| Compound | Case | Method | Remark | ⁷¹Ga quadrupolar coupling constant C_Q [MHz] | Quadrupole asymmetry parameter η |
|---|---|---|---|---|---|
| amorphous In-Ga-O with In:Ga = 1:5 | Ga atom (bonded to 4 O at 1.82 to 1.89 Å) (the 4th highest in coupling of 4 such), defect-free, quenched sample 4 | r2SCAN meta-GGA | such values missed their lab check; a learned potential made the glass | -11.7 | 0.14 |